Simulation summary

1. 4H-CSi (space group P6_3mc), vanadium substitutional on silicon next to a sulfur substitutional on carbon, 4H polytype, charge 0, spin 3/2, on the quasi-cubic site of C and the quasi-cubic site of Si, about Cs symmetry, nucleus: S with 3 Si at 2.17 Å and 1 V at 2.30 Å, part of the defect, 2.3 Å from the atom with the most spin: PBEsol on HSE06 geometries (remark: the isotropic part lacks core polarization) ³³S hfcc a_iso -7.12 MHz, dipolar part T of the ³³S hyperfine tensor (A∥ = A_iso + 2T) -0.26 MHz
2. monoclinic HfO2 (space group P2_1/c), sulfur substitutional on oxygen next to a fluorine substitutional on oxygen (S_O–F_O), charge 0, spin 1/2, on the O site with 3 Hf at a mean 2.08 Å and the O site with 3 Hf at a mean 2.08 Å, about C1 symmetry, nucleus: S with 4 Hf at 2.40 to 3.03 Å, 1 F at 2.63 Å and 2 O at 2.73 to 2.75 Å, part of the defect, 2.4 Å from the atom with the most spin: HSE (remark: this charge is never the stable one; the isotropic part lacks core polarization) ³³S hfcc a_iso -4.09 MHz, dipolar part T of the ³³S hyperfine tensor (A∥ = A_iso + 2T) 0.42 MHz
3. BN (space group F-43m), boron vacancy next to a sulfur substitutional on nitrogen (V_B–S_N), charge +1, spin 1/2, about Cs symmetry, nucleus: S with 3 B at 1.88 to 1.89 Å, part of the defect, 2.37 Å from the atom with the most spin: PBEsol on HSE06 geometries (remark: may be spin-contaminated; the isotropic part lacks core polarization) ³³S hfcc a_iso 36.2 MHz, dipolar part T of the ³³S hyperfine tensor (A∥ = A_iso + 2T) 6.89 MHz
4. quartz (O2Si) (space group P3_221), fluorine interstitial defect next to a sulfur substitutional on oxygen (F_i–S_O), charge 0, spin 1/2, about C1 symmetry, nucleus: S with 1 Si at 2.09 Å, part of the defect and with the most spin: DD-PBE0 on HSE06 geometries (remark: the isotropic part lacks core polarization) ³³S hfcc a_iso 21.8 MHz, dipolar part T of the ³³S hyperfine tensor (A∥ = A_iso + 2T) 84.8 MHz